substrate-free HfO2 film with a thickness of 6 cation layers, cut parallel to the (100) plane of the polar Pca21 crystal, polarization along c, H2O adsorbed on both sides, 3 per side per 25 Å² surface cell / r2SCAN+rVV10 (remark: not checked against measurements; some molecules are loosely bound and turn easily; sensitive to the arrangement of H) / deviation of the cation interplanar spacing d_1,2 from its bulk value (planes indexed from the higher-vacuum-level surface) 0.1 % / deviation of the cation interplanar spacing d_2,3 from its bulk value (planes indexed from the higher-vacuum-level surface) 0.0 % / deviation of the cation interplanar spacing d_3,4 from its bulk value (planes indexed from the higher-vacuum-level surface) 0.0 % / deviation of the cation interplanar spacing d_4,5 from its bulk value (planes indexed from the higher-vacuum-level surface) 0.0 % / deviation of the cation interplanar spacing d_5,6 from its bulk value (planes indexed from the higher-vacuum-level surface) 0.1 %
a free-standing (100) film of 6 cation layers cut from antipolar orthorhombic (Pbca) ZrO2, indexed on a 10.1 × 5.3 × 5.1 Å cell, with 1 HF taken up on each face per 27 Å² cell / r2SCAN+rVV10 (remark: not checked against measurements) / cation interlayer relaxation Δd_1,2 vs. bulk (counted from the surface inward, top and bottom averaged) -0.1 % / cation interlayer relaxation Δd_2,3 vs. bulk (counted from the surface inward, top and bottom averaged) 0.1 % / cation interlayer relaxation Δd_3,4 vs. bulk (counted from the surface inward, top and bottom averaged) -0.1 %
substrate-free Hf0.5Zr0.5O2 film with a thickness of 6 cation layers, cut parallel to the (001) plane of the polar Pca21 crystal, polar axis c, Hf and Zr in alternate planes, with 1 × (O replaced by NH) on each face per 26 Å² cell, faces named by its polarization as cut / r2SCAN+rVV10 (remark: not checked against measurements; the film left that phase as it relaxed, and what it became depends on the search) / bulk-referenced out-of-plane strain between cation planes 1 and 2 (labeled from the face with positive bound polarization charge) 4.1 % / bulk-referenced out-of-plane strain between cation planes 2 and 3 (labeled from the face with positive bound polarization charge) 4.7 % / bulk-referenced out-of-plane strain between cation planes 3 and 4 (labeled from the face with positive bound polarization charge) 3.8 % / bulk-referenced out-of-plane strain between cation planes 4 and 5 (labeled from the face with positive bound polarization charge) 4.6 % / bulk-referenced out-of-plane strain between cation planes 5 and 6 (labeled from the face with positive bound polarization charge) 3.6 %